crystal; space group; case; theory; calculated band-gap energy [eV]; measured
NbNi3; P63/mmc; (10-10) surface plane, thickness t = 8.8 Å; PBEsol; 0.00; -
Sr3EuMg4Bi8; Amm2; -; HSEsol; 0.00; -
ZrSnMoSe6; P-31c; -; HSE06; 0.00; -
lanthanum monosilicide; Cmcm; -; HSE06; 0.00; LaSi (Pnma): band gap 0 eV (metallic, no gap)